DFT results

BEEF-vdW on rev-vdW-DF2 geometries run on (0001) face of bare ruthenium, ordered monolayer of the sulfonic acid C18H38O3S (R-SO3H → RSO3* + ½ H2, R = octadecyl), grafting density 3.97 molecules/nm², 1 per simulation cell (remark: not checked against measurements) finished: ΔE_rxn per molecule (vs uncoated surface + gas, negative if favourable) = -2.52 eV, work function Φ of the uncoated substrate = 5.23 eV
r2SCAN+rVV10 on rev-vdW-DF2 geometries run on (100) face of bare copper, ordered monolayer of the phosphonic acid C12H11O3P (R-PO(OH)2 → RPO3H* + ½ H2, R = biphenyl-4-yl), grafting density 3.94 molecules/nm², 2 per simulation cell (remark: not checked against measurements) finished: ΔE_rxn per molecule (vs uncoated surface + gas, negative if favourable) = -2.78 eV, work function Φ of the uncoated substrate = 4.67 eV
r2SCAN+rVV10 on rev-vdW-DF2 geometries run on clean α-Al₂O₃(0001) surface, ordered monolayer of the phosphonic acid C12H27O3P (R-PO(OH)2 → RPO3H* + H*, R = dodecyl, H* on a surface anion), grafting density 5.11 molecules/nm², 1 per simulation cell (remark: not checked against measurements; protons moved, so the layer isn't quite the equation's product; includes a rearrangement of the surface) finished: ΔE_rxn per molecule (vs uncoated surface + gas, negative if favourable) = -4.62 eV
r2SCAN+rVV10 on rev-vdW-DF2 geometries run on clean Cu₂O(111) surface, ordered monolayer of the carboxylic acid C12H24O2 (R-COOH → RCOO* + H*, R = undecyl, H* on a surface anion), grafting density 4.84 molecules/nm², 3 per simulation cell (remark: not checked against measurements; a non-stoichiometric surface may be more stable; not every molecule is bonded to the surface; protons moved, so the layer isn't quite the equation's product; includes a rearrangement of the surface) finished: ΔE_rxn per molecule (vs uncoated surface + gas, negative if favourable) = -2.22 eV
r2SCAN+rVV10 on rev-vdW-DF2 geometries run on adsorbate-free monoclinic HfO₂(-111) surface, ordered monolayer of the phosphonic acid C18H39O3P (R-PO(OH)2 → RPO3H* + H*, R = octadecyl, H* on a surface anion), grafting density 4.58 molecules/nm², 2 per simulation cell (remark: not checked against measurements; a proton has passed between the heads, so the equation gives their average form) finished: ΔE_rxn per molecule (vs uncoated surface + gas, negative if favourable) = -4.36 eV
optB88-vdW on rev-vdW-DF2 geometries run on (111) face of bare gold, ordered monolayer of the thiol C12H10S (R-SH → RS* + ½ H2, R = biphenyl-4-yl), grafting density 3.43 molecules/nm², 1 per simulation cell (remark: not checked against measurements; without the metal adatoms that real thiolates bind; without the herringbone reconstruction) finished: ΔE_rxn per molecule (vs uncoated surface + gas, negative if favourable) = -1.49 eV
rev-vdW-DF2 run on bare anatase TiO2(101), ordered monolayer of the carboxylic acid C13H10O2 (R-COOH → RCOO* + H*, R = biphenyl-4-yl, H* on a surface anion), 2.58 molecules per nm², 1 per cell (remark: not checked against measurements) finished: ΔE_rxn per molecule (vs uncoated surface + gas, negative if favourable) = -1.78 eV, monolayer formation energy per unit area from the uncoated surface and the gas (negative if favourable) = -4.6 eV/nm²
rev-vdW-DF2 run on bare Mo(110), ordered monolayer of the amine C10H6F17N (R-NH2 → RNH2*, R = 1H,1H,2H,2H-perfluorodecyl), 2.38 molecules per nm², 1 per cell (remark: not checked against measurements) finished: ΔE_rxn per molecule (vs uncoated surface + gas, negative if favourable) = -1.89 eV, monolayer formation energy per unit area from the uncoated surface and the gas (negative if favourable) = -4.5 eV/nm², work function Φ of the uncoated substrate = 4.83 eV
r2SCAN+rVV10 on rev-vdW-DF2 geometries run on (110) face of bare tungsten, ordered monolayer of the sulfonic acid C12H26O3S (R-SO3H → RSO3* + ½ H2, R = dodecyl), grafting density 4.72 molecules/nm², 1 per simulation cell (remark: not checked against measurements) finished: ΔE_rxn per molecule (vs uncoated surface + gas, negative if favourable) = -3.69 eV, work function Φ of the uncoated substrate = 5.02 eV
rev-vdW-DF2 run on OH-terminated α-quartz SiO₂(0001) with 9.7 geminal OH groups per nm², ordered monolayer of the aminosilane C14H16F17NSi (O-H* + R-SiMe2(NMe2) → O-SiMe2R* + HNMe2, R = 1H,1H,2H,2H-perfluorodecyl), grafting density 3.25 molecules/nm², 2 per simulation cell (remark: not checked against measurements) finished: ΔE_rxn per molecule (vs uncoated surface + gas, negative if favourable) = -0.11 eV, monolayer formation energy per unit area from the uncoated surface and the gas (negative if favourable) = -0.4 eV/nm²
r2SCAN+rVV10 on rev-vdW-DF2 geometries run on (111) face of bare platinum, ordered monolayer of the thiol C18H38S (R-SH → RS* + ½ H2, R = octadecyl), grafting density 4.28 molecules/nm², 2 per simulation cell (remark: not checked against measurements) finished: ΔE_rxn per molecule (vs uncoated surface + gas, negative if favourable) = -3.20 eV, work function Φ of the uncoated substrate = 5.84 eV
rev-vdW-DF2 run on (0001) face of bare cobalt, ordered monolayer of the amine C18H39N (R-NH2 → RNH2*, R = octadecyl), grafting density 4.76 molecules/nm², 1 per simulation cell (remark: not checked against measurements) finished: ΔE_rxn per molecule (vs uncoated surface + gas, negative if favourable) = -2.21 eV, monolayer formation energy per unit area from the uncoated surface and the gas (negative if favourable) = -10.5 eV/nm², work function Φ of the uncoated substrate = 5.23 eV
BEEF-vdW on rev-vdW-DF2 geometries run on adsorbate-free monoclinic WO₃(001) surface, ordered monolayer of the phosphonic acid C12H11O3P (R-PO(OH)2 → RPO3H* + H*, R = biphenyl-4-yl, H* on a surface anion), grafting density 1.84 molecules/nm², 1 per simulation cell (remark: not checked against measurements; protons moved, so the layer isn't quite the equation's product) finished: ΔE_rxn per molecule (vs uncoated surface + gas, negative if favourable) = -1.87 eV
rev-vdW-DF2 run on clean TiN(100) surface, ordered monolayer of the thiol C12H26S (R-SH → RS* + ½ H2, R = dodecyl), grafting density 3.2 molecules/nm², 2 per simulation cell (remark: not checked against measurements) finished: ΔE_rxn per molecule (vs uncoated surface + gas, negative if favourable) = -2.09 eV, monolayer formation energy per unit area from the uncoated surface and the gas (negative if favourable) = -6.7 eV/nm², work function Φ of the uncoated substrate = 3.18 eV